Q: What does r2SCAN+D3(BJ) give for a two-dimensional crystal of RhSeI (space group #11) (1 layer)?
A: The ionization energy is 5.40 eV.